{"compound": "Hf2Al3", "space_group": "Fdd2, orthorhombic", "method": "r2SCAN", "D(E) averaged from about 0.2 eV below to about 0.2 eV above EF [states/eV per atom]": 0.466}
{"compound": "MoSiC2", "space_group": "R3m", "system": "(11-20) surface, 9.3 Å film", "method": "PBEsol", "D(E) averaged from about 0.2 eV below to about 0.2 eV above EF [states/eV per atom]": 0.463}
{"compound": "PdSn4", "space_group": "Ccce, orthorhombic", "system": "(110) surface plane, 5.6 Å film", "method": "WC", "D(E) averaged from about 0.2 eV below to about 0.2 eV above EF [states/eV per atom]": 0.398}
{"compound": "Ir3Pt", "space_group": "Pmmn, orthorhombic", "method": "PBE", "D(E) averaged from about 0.2 eV below to about 0.2 eV above EF [states/eV per atom]": 1.046}
{"compound": "RuPd4AlI2", "space_group": "I4/mmm", "system": "sheet, 1 layer", "method": "PBE+D3(BJ)", "D(E) averaged from about 0.2 eV below to about 0.2 eV above EF [states/eV per atom]": 0.856}
{"compound": "eta-TiNi3", "space_group": "P63/mmc", "system": "(0001) surface, 6.2 Å film", "method": "PBEsol", "remark": "doubtful", "D(E) averaged from about 0.2 eV below to about 0.2 eV above EF [states/eV per atom]": 0.822}
{"compound": "MgPb", "space_group": "P4/mmm, tetragonal", "system": "(110) surface plane, 7.8 Å film", "method": "PBEsol", "D(E) averaged from about 0.2 eV below to about 0.2 eV above EF [states/eV per atom]": 0.581}
{"compound": "CuBr2", "space_group": "C2/m", "method": "PBEsol+D3(BJ)", "D(E) averaged from about 0.2 eV below to about 0.2 eV above EF [states/eV per atom]": 0.661, "average band velocity magnitude at EF [10⁵ m/s]": 3.531}
{"compound": "Hf2TiN3", "space_group": "C2/m, monoclinic", "system": "(100) surface plane, 13.2 Å film", "method": "PBEsol", "remark": "doubtful", "D(E) averaged from about 0.2 eV below to about 0.2 eV above EF [states/eV per atom]": 0.366}
{"compound": "bcc Fe", "space_group": "Im-3m", "method": "RPBE", "D(E) averaged from about 0.2 eV below to about 0.2 eV above EF [states/eV per atom]": 0.913, "average band velocity magnitude at EF [10⁵ m/s]": 4.188, "degree of spin polarisation around EF [%]": 47.49, "maximum spin magnetic moment on a single atom [μB]": 2.164, "experiment": "ordered moment 2.2 μB (for Fe, polarized neutron diffraction)"}
{"compound": "copper", "system": "thin (0001)-oriented layer, about 14 Å thick", "method": "PBEsol", "D(E) averaged from about 0.2 eV below to about 0.2 eV above EF [states/eV per atom]": 0.333}
{"compound": "costibite CoSbS", "space_group": "Pmn21", "system": "(010) surface, 9.7 Å film", "method": "PBE", "remark": "doubtful", "D(E) averaged from about 0.2 eV below to about 0.2 eV above EF [states/eV per atom]": 0.312}
{"compound": "Cd2SSe", "space_group": "P4/nmm, tetragonal", "system": "(100) surface plane, 10.0 Å film", "method": "r²SCAN+D4", "D(E) averaged from about 0.2 eV below to about 0.2 eV above EF [states/eV per atom]": 0.048}
{"compound": "HfZrTiN3", "space_group": "Imm2", "method": "PBE", "D(E) averaged from about 0.2 eV below to about 0.2 eV above EF [states/eV per atom]": 0.373}
{"compound": "PtGa", "space_group": "P2_13, cubic", "system": "(001) surface plane, 5.0 Å film", "method": "PBEsol", "D(E) averaged from about 0.2 eV below to about 0.2 eV above EF [states/eV per atom]": 0.452}
{"compound": "gallium bismuthide", "space_group": "P4/nmm, tetragonal", "system": "(001) surface plane, 4.7 Å film", "method": "PBE", "remark": "doubtful", "D(E) averaged from about 0.2 eV below to about 0.2 eV above EF [states/eV per atom]": 0.367}